Simulation summary

formula  space group  functional  result
Zr6Zn4InSn  I4/mmm  DFT-r2SCAN  density 7.388 g/cm³; mean distance to the nearest neighbour 2.920 Å; lattice constant a 4.381 Å; lattice constant c 24.41 Å; mean distance from In to its 12 nearest neighbours 3.159 Å; mean distance from Sn to its 12 nearest neighbours 3.159 Å
beryllium mercury telluride BeHg3Te4  I-42m, No. 121  DFT-HSE06  density 7.400 g/cm³; mean distance to the nearest neighbour 2.602 Å; lattice constant a 6.325 Å; lattice constant c 12.58 Å; mean distance from Hg to its 4 nearest neighbours 2.836 Å